Relaxed structures from a DFT study of interstitial As at the perfect 60° dislocation in Si (Fd-3m)

They can include metastable forms and reference structures, such as a clean host or a free molecule. Learned potentials proposed many of the starting structures, and made any amorphous part.

The defect in the dipole's cell (AsSi576, net moment 1 μB), relaxed in r2SCAN:
577
Lattice="18.2425 -18.9558 -1.0481 21.6862 18.9558 0.6063 0 0 15.3992" pbc="T T T"
Si 23.863 -0.422 -0.173
Si 17.629 -2.762 -0.06
Si 26.007 0.431 -0.112
Si 19.821 -16.197 0.008
Si 22.106 -15.404 0.021
Si 15.479 -3.599 0.006
Si 22.107 -3.567 -0.026
Si 24.32 -2.763 0.002
Si 15.489 -15.412 0.062
Si 15.64 -13.068 0.131
Si 22.269 -13.038 0.071
Si 24.541 -12.282 0.113
Si 17.845 -12.243 0.086
Si 17.89 -9.886 0.105
Si 24.585 -9.892 0.113
Si 20.1 -9.086 0.083
Si 13.499 -6.835 0.142
Si 20.048 -6.723 0.053
Si 26.833 -6.69 0.139
Si 15.641 -5.952 0.086
Si 22.259 -5.932 0.055
Si 11.299 -3.185 0.14
Si 13.537 -9.153 0.171
Si 26.839 -9.103 0.177
Si 29.094 -5.854 0.242
Si 29.154 -3.443 0.232
Si 11.338 -9.887 0.334
Si 10.893 -0.936 0.328
Si 31.542 -2.639 0.401
Si 9.127 -6.151 0.473
Si 38.803 -0.418 0.517
Si 6.912 -6.796 0.589
Si 9.144 -3.864 0.582
Si 32.39 -0.333 0.559
Si 34.612 0.428 0.59
Si 34.959 2.765 0.727
Si 4.992 -2.745 0.751
Si 30.8 3.834 0.918
Si 33.023 6.762 0.875
Si 5.437 -0.41 0.967
Si 7.711 0.308 1.037
Si 1.15 0.417 0.972
Si 30.808 6.12 0.99
Si 8.399 2.617 1.133
Si 28.598 9.852 1.116
Si 28.682 3.037 1.246
Si 26.461 6.753 1.246
Si 10.839 3.285 1.34
Si 10.838 5.738 1.297
Si 24.299 5.922 1.342
Si 13.086 9.052 1.321
Si 26.41 9.088 1.254
Si 24.3 13.072 1.336
Si 24.457 3.566 1.402
Si 17.671 5.913 1.422
Si 13.091 6.628 1.358
Si 19.881 6.714 1.41
Si 19.832 9.078 1.389
Si 15.339 9.861 1.375
Si 22.042 9.886 1.353
Si 22.093 12.245 1.385
Si 15.386 12.255 1.384
Si 17.659 13.027 1.415
Si 24.458 15.423 1.414
Si 15.618 2.723 1.488
Si 22.306 2.739 1.51
Si 17.824 3.547 1.499
Si 17.834 15.396 1.473
Si 20.118 16.198 1.475
Si 29.145 0.805 1.597
Si 13.974 -0.46 1.672
Si 20.54 -0.417 1.719
Si 16.112 0.387 1.659
Si 22.719 0.397 1.725
Si 18.759 -15.395 1.947
Si 18.756 -3.569 1.882
Si 14.377 -2.809 1.925
Si 20.94 -2.764 1.873
Si 27.168 -0.33 1.886
Si 16.524 -16.229 1.97
Si 18.929 -13.036 2.002
Si 21.167 -12.239 1.998
Si 21.217 -9.872 2.009
Si 16.798 -9.093 2.036
Si 23.454 -9.088 2.028
Si 16.738 -6.742 2.012
Si 23.416 -6.709 1.994
Si 18.922 -5.928 1.97
Si 25.651 -5.904 2.037
Si 12.366 -3.91 2.044
Si 25.547 -3.52 1.962
Si 27.797 -2.654 2.037
Si 14.587 -12.25 2.068
Si 14.615 -9.917 2.093
Si 27.973 -9.936 2.122
Si 12.435 -6.192 2.119
Si 30.24 -6.672 2.175
Si 10.235 -9.165 2.296
Si 32.521 -5.897 2.267
Si 32.666 -3.51 2.307
Si 10.229 -6.865 2.359
Si 35.008 -2.758 2.369
Si 31.348 0.698 2.432
Si 5.866 -5.967 2.536
Si 8.127 -2.955 2.542
Si 35.572 -0.437 2.494
Si 37.817 0.383 2.482
Si 5.94 -3.64 2.64
Si 33.996 3.637 2.684
Si 10.847 -0.901 2.773
Si 31.802 2.962 2.785
Si 34.07 5.962 2.775
Si 2.192 -0.391 2.899
Si 4.481 0.407 2.936
Si 8.569 -0.672 2.956
Si 4.952 2.743 2.994
Si 29.713 6.828 2.956
Si 29.695 9.13 3.02
Si 7.298 3.461 3.061
Si 7.417 5.851 3.096
Si 27.553 6.022 3.177
Si 9.706 6.588 3.202
Si 11.969 9.869 3.244
Si 25.317 9.914 3.175
Si 25.349 12.247 3.232
Si 12.145 2.621 3.319
Si 27.653 3.692 3.254
Si 14.28 5.873 3.303
Si 21.004 5.919 3.334
Si 16.512 6.693 3.333
Si 23.188 6.73 3.264
Si 16.477 9.072 3.307
Si 23.135 9.086 3.261
Si 18.713 9.866 3.313
Si 18.768 12.235 3.334
Si 21.006 13.045 3.317
Si 18.986 2.748 3.442
Si 25.552 2.794 3.355
Si 14.389 3.491 3.376
Si 21.168 3.559 3.413
Si 21.189 15.402 3.387
Si 23.433 16.231 3.364
Si 12.689 0.303 3.501
Si 17.219 -0.424 3.625
Si 19.381 0.401 3.613
Si 23.883 -0.403 3.699
Si 26.03 0.485 3.726
Si 22.106 -3.559 3.822
Si 17.635 -2.766 3.797
Si 24.321 -2.747 3.849
Si 19.825 -16.193 3.863
Si 15.484 -15.426 3.911
Si 22.106 -15.394 3.873
Si 22.271 -13.028 3.922
Si 17.845 -12.249 3.938
Si 20.101 -9.085 3.932
Si 20.048 -6.721 3.901
Si 15.641 -5.955 3.942
Si 22.26 -5.926 3.904
Si 15.489 -3.601 3.852
Si 11.223 -3 3.854
Si 15.636 -13.072 3.974
Si 24.545 -12.269 3.962
Si 17.889 -9.889 3.955
Si 24.592 -9.876 3.962
Si 26.849 -9.082 4.025
Si 13.513 -6.869 4.047
Si 26.842 -6.657 3.986
Si 29.097 -3.326 4.016
Si 13.545 -9.178 4.051
Si 29.098 -5.778 4.054
Si 11.339 -9.897 4.191
Si 31.538 -2.655 4.219
Si 9.137 -6.097 4.312
Si 32.178 -0.335 4.329
Si 6.922 -6.753 4.432
Si 9.138 -3.799 4.407
Si 38.834 -0.43 4.393
Si 34.483 0.404 4.384
Si 5.018 -2.747 4.614
Si 34.949 2.74 4.576
Si 33.019 6.752 4.732
Si 1.153 0.42 4.83
Si 30.814 3.8 4.765
Si 30.805 6.096 4.846
Si 5.537 -0.423 4.857
Si 7.881 0.287 4.974
Si 8.432 2.623 4.994
Si 28.598 9.895 4.964
Si 26.422 6.854 5.062
Si 26.393 9.167 5.085
Si 28.717 2.98 5.225
Si 10.855 3.292 5.201
Si 10.846 5.741 5.155
Si 24.284 5.963 5.188
Si 13.098 6.623 5.218
Si 13.093 9.042 5.184
Si 19.83 9.08 5.235
Si 15.345 9.853 5.232
Si 22.035 9.904 5.184
Si 15.396 12.243 5.241
Si 22.091 12.259 5.226
Si 24.306 13.072 5.178
Si 15.602 2.723 5.332
Si 17.812 3.544 5.343
Si 24.43 3.608 5.252
Si 17.664 5.912 5.268
Si 19.874 6.713 5.253
Si 17.667 13.016 5.27
Si 17.847 15.381 5.331
Si 24.474 15.424 5.268
Si 20.127 16.188 5.333
Si 22.289 2.759 5.351
Si 13.843 -0.504 5.495
Si 16.008 0.377 5.493
Si 20.526 -0.414 5.557
Si 27.254 -0.317 5.648
Si 22.679 0.414 5.553
Si 18.76 -3.572 5.736
Si 20.941 -2.759 5.723
Si 16.52 -16.23 5.822
Si 18.759 -15.399 5.801
Si 23.417 -6.704 5.844
Si 18.929 -5.929 5.822
Si 12.294 -3.736 5.809
Si 25.541 -3.506 5.81
Si 14.381 -2.81 5.764
Si 18.927 -13.039 5.855
Si 14.596 -12.272 5.922
Si 21.167 -12.239 5.851
Si 21.217 -9.871 5.86
Si 16.801 -9.093 5.888
Si 23.455 -9.084 5.879
Si 16.746 -6.74 5.863
Si 12.388 -6.06 5.936
Si 25.652 -5.891 5.887
Si 27.789 -2.637 5.879
Si 14.63 -9.946 5.953
Si 27.975 -9.92 5.97
Si 30.23 -6.616 6.01
Si 10.24 -9.139 6.137
Si 32.522 -5.88 6.11
Si 10.222 -6.837 6.2
Si 32.648 -3.492 6.155
Si 34.996 -2.759 6.21
Si 35.502 -0.426 6.304
Si 37.778 0.387 6.314
Si 31.381 0.658 6.276
Si 5.883 -5.951 6.394
Si 8.19 -2.949 6.417
Si 29.092 0.907 6.353
Si 5.986 -3.623 6.506
Si 34.005 3.629 6.536
Si 31.817 2.948 6.632
Si 34.075 5.955 6.626
Si 2.18 -0.396 6.74
Si 4.446 0.416 6.752
Si 4.952 2.748 6.838
Si 29.705 6.862 6.789
Si 8.774 -0.726 6.914
Si 7.3 3.478 6.902
Si 7.418 5.865 6.941
Si 29.7 9.16 6.858
Si 27.564 3.903 7.018
Si 27.497 6.187 6.99
Si 25.312 9.945 7.029
Si 9.708 6.602 7.05
Si 23.158 6.796 7.086
Si 23.122 9.134 7.099
Si 11.963 9.902 7.083
Si 25.357 12.273 7.085
Si 12.151 2.59 7.18
Si 25.54 2.827 7.168
Si 14.392 3.478 7.234
Si 14.284 5.861 7.16
Si 20.995 5.929 7.181
Si 16.515 6.686 7.189
Si 16.481 9.066 7.163
Si 18.717 9.86 7.168
Si 18.771 12.228 7.191
Si 21.01 13.031 7.174
Si 21.187 15.39 7.245
Si 23.426 16.221 7.213
Si 18.972 2.753 7.285
Si 21.148 3.565 7.256
Si 17.212 -0.419 7.445
Si 12.756 0.278 7.426
Si 19.381 0.408 7.449
Si 25.935 0.469 7.412
Si 23.81 -0.394 7.508
Si 17.63 -2.759 7.642
Si 19.825 -16.2 7.716
Si 22.11 -15.401 7.726
Si 15.48 -3.596 7.708
Si 22.106 -3.554 7.671
Si 24.314 -2.73 7.694
Si 15.484 -15.431 7.769
Si 15.635 -13.08 7.834
Si 22.274 -13.033 7.774
Si 24.548 -12.27 7.815
Si 17.841 -12.248 7.789
Si 17.889 -9.889 7.807
Si 24.594 -9.874 7.814
Si 20.1 -9.083 7.784
Si 13.501 -6.83 7.842
Si 20.049 -6.72 7.754
Si 26.843 -6.645 7.835
Si 15.642 -5.948 7.787
Si 22.261 -5.921 7.755
Si 11.303 -3.177 7.841
Si 13.541 -9.147 7.87
Si 26.85 -9.074 7.875
Si 29.094 -5.751 7.91
Si 29.09 -3.287 7.875
Si 11.341 -9.874 8.033
Si 10.896 -0.93 8.031
Si 31.537 -2.635 8.074
Si 9.131 -6.137 8.175
Si 38.802 -0.423 8.24
Si 32.215 -0.327 8.2
Si 34.497 0.397 8.247
Si 6.915 -6.774 8.291
Si 9.147 -3.853 8.284
Si 34.952 2.732 8.427
Si 4.995 -2.747 8.453
Si 30.79 3.857 8.573
Si 33.024 6.776 8.569
Si 5.442 -0.412 8.671
Si 7.715 0.308 8.738
Si 1.153 0.412 8.686
Si 30.807 6.142 8.676
Si 29.022 0.95 8.819
Si 8.402 2.618 8.833
Si 28.596 9.879 8.82
Si 28.615 3.208 8.931
Si 26.396 6.897 8.925
Si 26.38 9.196 8.948
Si 10.842 3.286 9.041
Si 24.356 3.722 8.994
Si 10.841 5.739 8.998
Si 24.244 6.043 8.999
Si 13.088 9.055 9.023
Si 24.304 13.066 9.038
Si 17.673 5.914 9.124
Si 13.094 6.63 9.06
Si 19.882 6.717 9.111
Si 19.833 9.08 9.091
Si 15.343 9.861 9.08
Si 22.042 9.891 9.055
Si 22.094 12.247 9.089
Si 15.39 12.257 9.092
Si 17.665 13.022 9.121
Si 24.462 15.417 9.117
Si 15.62 2.723 9.19
Si 22.271 2.766 9.19
Si 17.824 3.549 9.201
Si 17.832 15.391 9.184
Si 20.119 16.191 9.184
Si 27.137 -0.264 9.342
Si 13.978 -0.457 9.377
Si 20.534 -0.4 9.417
Si 16.116 0.388 9.366
Si 22.708 0.423 9.426
Si 18.754 -15.397 9.65
Si 18.763 -3.563 9.584
Si 14.38 -2.806 9.627
Si 20.948 -2.748 9.575
Si 16.514 -16.234 9.678
Si 18.927 -13.037 9.703
Si 21.167 -12.236 9.698
Si 21.22 -9.867 9.708
Si 16.793 -9.096 9.736
Si 23.458 -9.077 9.728
Si 16.739 -6.742 9.712
Si 23.422 -6.694 9.692
Si 18.924 -5.924 9.67
Si 25.656 -5.877 9.736
Si 12.369 -3.904 9.746
Si 25.546 -3.486 9.653
Si 27.769 -2.573 9.732
Si 14.57 -12.262 9.764
Si 14.608 -9.926 9.792
Si 27.974 -9.926 9.816
Si 12.44 -6.185 9.819
Si 30.229 -6.625 9.853
Si 10.242 -9.149 9.995
Si 32.514 -5.873 9.965
Si 32.627 -3.482 10.018
Si 31.119 0.701 10.005
Si 10.235 -6.852 10.061
Si 34.978 -2.754 10.068
Si 5.866 -5.964 10.244
Si 8.128 -2.952 10.245
Si 35.473 -0.421 10.182
Si 37.755 0.385 10.177
Si 5.942 -3.638 10.345
Si 31.753 2.92 10.424
Si 33.955 3.61 10.362
Si 10.849 -0.9 10.476
Si 34.049 5.94 10.464
Si 2.2 -0.398 10.605
Si 4.486 0.405 10.639
Si 29.718 6.856 10.644
Si 8.572 -0.671 10.659
Si 4.957 2.742 10.696
Si 29.706 9.153 10.719
Si 7.302 3.463 10.76
Si 7.42 5.854 10.795
Si 27.507 6.211 10.831
Si 25.442 3.031 10.894
Si 27.548 3.935 10.857
Si 9.709 6.595 10.899
Si 11.963 9.897 10.928
Si 25.311 9.93 10.907
Si 25.914 0.779 11.048
Si 12.149 2.621 11.021
Si 14.285 5.873 11.004
Si 21 5.926 11.041
Si 16.518 6.692 11.039
Si 23.179 6.748 10.98
Si 16.48 9.072 11.012
Si 23.13 9.098 10.974
Si 18.718 9.864 11.02
Si 18.771 12.232 11.042
Si 25.346 12.258 10.951
Si 21.011 13.035 11.028
Si 18.987 2.75 11.147
Si 14.395 3.491 11.08
Si 21.165 3.567 11.117
Si 21.191 15.394 11.095
Si 23.436 16.221 11.07
Si 12.691 0.304 11.203
Si 17.228 -0.424 11.332
Si 19.393 0.405 11.323
Si 23.917 -0.354 11.391
Si 22.132 -3.528 11.524
Si 17.637 -2.768 11.498
Si 19.823 -16.195 11.56
Si 15.455 -15.427 11.608
Si 22.105 -15.395 11.571
Si 22.271 -13.03 11.62
Si 17.838 -12.247 11.635
Si 20.103 -9.077 11.631
Si 20.058 -6.709 11.599
Si 15.636 -5.963 11.642
Si 22.273 -5.906 11.603
Si 15.489 -3.606 11.552
Si 11.223 -3 11.556
Si 24.358 -2.709 11.556
Si 15.626 -13.073 11.67
Si 24.544 -12.269 11.659
Si 17.89 -9.885 11.653
Si 24.591 -9.878 11.659
Si 13.528 -9.199 11.749
Si 26.847 -9.083 11.721
Si 13.506 -6.884 11.746
Si 26.838 -6.66 11.68
Si 29.088 -5.775 11.749
Si 29.076 -3.325 11.714
Si 11.319 -9.932 11.885
Si 31.489 -2.633 11.936
Si 9.137 -6.098 12.014
Si 31.988 -0.281 11.995
Si 6.924 -6.758 12.138
Si 9.138 -3.799 12.11
Si 38.809 -0.426 12.076
Si 34.362 0.423 12.074
Si 27.98 0.78 12.061
Si 5.018 -2.748 12.318
Si 34.907 2.742 12.268
Si 30.737 3.696 12.407
Si 32.981 6.707 12.421
Si 1.138 0.42 12.519
Si 30.762 6.017 12.523
Si 5.542 -0.424 12.559
Si 7.884 0.287 12.675
Si 8.434 2.623 12.694
Si 28.57 2.95 12.671
Si 28.601 9.889 12.671
Si 26.43 6.848 12.807
Si 26.397 9.162 12.817
Si 10.856 3.294 12.899
Si 24.436 3.603 12.946
Si 10.847 5.743 12.851
Si 24.29 5.957 12.899
Si 13.097 6.631 12.909
Si 13.088 9.054 12.87
Si 19.833 9.076 12.944
Si 15.341 9.863 12.929
Si 22.044 9.887 12.91
Si 22.096 12.245 12.941
Si 15.386 12.257 12.942
Si 24.308 13.064 12.9
Si 15.609 2.722 13.037
Si 17.669 5.909 12.975
Si 19.881 6.71 12.966
Si 17.66 13.023 12.97
Si 17.829 15.391 13.03
Si 24.476 15.418 12.978
Si 20.115 16.19 13.029
Si 22.294 2.765 13.056
Si 17.822 3.541 13.053
Si 13.844 -0.507 13.196
Si 16.01 0.374 13.196
Si 20.565 -0.408 13.263
Si 22.729 0.427 13.27
Si 18.767 -3.569 13.435
Si 20.951 -2.756 13.426
Si 16.507 -16.225 13.512
Si 18.75 -15.398 13.493
Si 18.923 -13.039 13.55
Si 21.162 -12.243 13.547
Si 23.409 -6.719 13.542
Si 18.932 -5.928 13.52
Si 12.292 -3.746 13.508
Si 25.538 -3.548 13.519
Si 14.378 -2.816 13.463
Si 14.585 -12.276 13.618
Si 21.212 -9.876 13.557
Si 16.798 -9.095 13.585
Si 23.45 -9.096 13.577
Si 16.747 -6.741 13.562
Si 12.383 -6.073 13.635
Si 25.643 -5.924 13.588
Si 14.625 -9.951 13.65
Si 27.973 -9.926 13.666
Si 30.224 -6.632 13.707
Si 27.827 -2.846 13.671
Si 10.232 -9.164 13.834
Si 32.507 -5.868 13.809
Si 10.217 -6.857 13.898
Si 32.635 -3.472 13.863
Si 34.981 -2.74 13.91
Si 27.587 -0.536 13.854
Si 35.467 -0.404 13.977
Si 37.755 0.394 13.993
Si 5.883 -5.958 14.098
Si 8.188 -2.952 14.118
Si 31.449 0.677 14.083
Si 5.984 -3.628 14.209
Si 33.96 3.62 14.231
Si 31.746 2.968 14.336
Si 34.06 5.945 14.321
Si 2.174 -0.392 14.429
Si 4.442 0.417 14.445
Si 4.952 2.748 14.535
Si 29.711 6.808 14.484
Si 8.771 -0.728 14.615
Si 7.299 3.477 14.6
Si 7.417 5.862 14.639
Si 29.695 9.117 14.555
Si 27.62 3.695 14.697
Si 27.541 6.025 14.678
Si 9.706 6.599 14.747
Si 23.193 6.738 14.832
Si 23.139 9.091 14.823
Si 11.963 9.895 14.775
Si 25.325 9.914 14.764
Si 25.362 12.251 14.805
Si 12.15 2.589 14.878
Si 25.55 2.753 14.872
Si 14.39 3.48 14.932
Si 14.28 5.865 14.855
Si 21.01 5.92 14.893
Si 16.512 6.687 14.887
Si 16.476 9.067 14.858
Si 18.713 9.862 14.868
Si 18.766 12.23 14.888
Si 21.005 13.033 14.874
Si 21.183 15.392 14.939
Si 23.42 16.227 14.91
As 29.57 -0.297 14.999
Si 18.992 2.748 14.996
Si 21.175 3.559 14.975
Si 17.22 -0.421 15.143
Si 12.752 0.275 15.123
Si 19.395 0.401 15.149
